DFT results

a Pca2_1 ZrO2 (001) slab in vacuum (6 cation layers) (polar axis c, 1×2 cell, with 2 × (OH⁻ added on the positive face and H⁺ added on the negative face), doped with 2 Ga for Zr and 1 O vacancy per 53 Å² cell, dopants in the outermost cation layer at the polarization's positive face) was studied in one-shot HSE06 on r²SCAN+rVV10 orbitals and geometries (remark: not checked against measurements; includes a lasting rearrangement of the host; sensitive to the arrangement of H; the k-mesh can miss a band edge), where its ionisation energy (polarization's positive face) equals 7.30 eV, its ionisation energy (polarization's negative face) equals 6.69 eV, its electron affinity (polarization's positive face) equals 2.17 eV, its electron affinity (polarization's negative face) equals 1.55 eV and its computed band gap (counting any surface states) equals 5.1 eV.

A surface O atom (bonded to 2 Al, and to B of the adsorbate; 0.3 Å below the adsorbate-free surface's top heavy atom) beside intact adsorbed BCl3 on pristine am-Al2O3 surface (coverage 0.90 per nm²) was studied in r²SCAN on r²SCAN+rVV10 geometries (remark: one small patch, and a learned potential made the glass; at best metastable, as a reacted form is lower; a bond of the surface opens), where its Bader charge of O (ground state) equals -1.66 e and its Bader charge of O (with the core hole, counting its charge) equals -0.97 e.

Within rev-vdW-DF2, the TS geometry for migration of atomic hydrogen into the PtSi(011) surface terminated by Si (axes b < a < c, the most weakly bound atom of an adsorbed layer of 10.1 H atoms/nm² (8 per cell), with the others left on the surface, between its most stable site up to 2.37 Å deep and that 2.37 to 4.73 Å deep) is found to have a vibrational frequency of H in the fixed host (lower of two modes across the path) of 1103 cm⁻¹ and a vibrational frequency of H in the fixed host (higher of two modes across the path) of 1622 cm⁻¹.

Re at the Si position (Re_{Si}) in β-trisilicon tetranitride (charge +2, spin 1/2, about Cs symmetry, nucleus: Si with 4 N at 1.71 to 1.79 Å, 3.17 Å from the atom with the most spin) was studied in DD-PBE0 on HSE06 geometries (remark: the isotropic part lacks core polarization), where its isotropic ²⁹Si hyperfine coupling a equals -14.6 MHz and its axial ²⁹Si hyperfine coupling b (A∥ = a + 2b) equals -2.00 MHz.

MgZnO2, Pmc2₁ phase, with 12.5% of Mg replaced by Zr (2.6 × 10^21 cm^-3) (ordered alloy, periodic array of neutral dopants, at the undoped r2SCAN lattice, site symmetry m, no spin-orbit coupling) was studied in HSE06 on r²SCAN geometries (remark: not checked against measurements; the host is distorted throughout the cell; another form is close in energy, and other methods may prefer it), where its shift on doping of the lowest level into which the valence band edge splits equals -0.449 eV, its spectral weight of the lowest level into which the valence band edge splits equals 32 %, its shift on doping of the second-lowest level into which the valence band edge splits equals 0.018 eV and its spectral weight of the second-lowest level into which the valence band edge splits equals 41 %.

diamond (Fd-3m) with Al on 1.56% of the C sites (2.8×10²¹ cm⁻³) (periodic array of neutral dopants, at the undoped r2SCAN lattice) was studied in r2SCAN (remark: not checked against measurements), where its computed change in the band gap from the dopants' lattice strain alone equals -0.065 eV.

Within LAK on r²SCAN geometries, an O atom (bonded to 3 Ga; 3.46 Å from the defect) at an O vacancy with one H 2.2 Å away (charge -1; as H on metal; the missing O was bonded to 3 Ga; the metals nearest to the vacant site are Ga at 1.5 Å, Ga at 1.6 Å, Ga at 2.2 Å, In at 3.2 Å and Ga at 3.4 Å) in amorphous In-Ga oxide (In:Ga = 1:5) (remark: such values missed their lab check; a learned potential made the glass; metals trap two of the electrons, and in HSE06 such forms are almost never as stable as charge +1) is found to have a quadrupole coupling C_Q of ¹⁷O of 4.88 MHz.

Within HSE06 on r²SCAN geometries, an O atom (bonded to 4 In at 2.16 to 2.22 Å) in non-crystalline In2O3 (defect-free, quenched sample 6) (remark: such values missed their lab check; a learned potential made the glass) is found to have a quadrupole coupling C_Q of ¹⁷O of 1.90 MHz.

interstitial H in amorphous In-Ga-Zn oxide (In:Ga:Zn = 3:2:1) (174-atom sample no. 2) was studied in HISS + transition-state theory with r²SCAN prefactors (remark: a learned potential made the glass; the activation energy is too high, to judge by measurements), where its log10 of the defect's diffusivity in cm²/s (charge +1, at 100 °C) equals -16.3 and its log10 of the defect's diffusivity in cm²/s (charge +1, at 200 °C) equals -13.2.

Within r²SCAN with HSE06 band edges, Cr at the C position (Cr_{C}) in orthorhombic silicon carbodiimide nitride in No. 41 (remark: the carriers may be the host's own; a charge may not be stable; this method missed its lab check) is found to have a lowest stable charge of -3 e.

Within r²SCAN on r²SCAN+rVV10 geometries, a Si atom (in SiH2; bonded to 2 H, and to 3 W of the surface) of reacted SiH3Cl (split into SiH3 (on W) and Cl (on W)) on bare W(110) (coverage 0.88 per nm²) (remark: other products may be lower) is found to have a Bader charge of Si (ground state) of 1.24 e, a Bader charge of Si (with the core hole, counting its charge) of 0.21 e and an adsorbate's gain of Bader electrons with the core hole (which overstates the charge transfer) of 1.40.

Within PBEsol, the band of the Ti-O stretch of OH bonded to two Sr and Ti (mixed with the symmetric Sr-O stretch of OH bonded to two Sr and Ti; skeletal bend at OH bonded to two Sr and Ti; 3 modes per cell) on hydroxylated tetragonal SrTiO3(001), SrO-ended, with 3.3 OH that bridge two Sr and 3.3 lattice OH per nm² (1.2 nm² cell) (remark: the real surface's full reconstruction is left out) is found to have a mean length of the stretching bonds of 2.069 Å.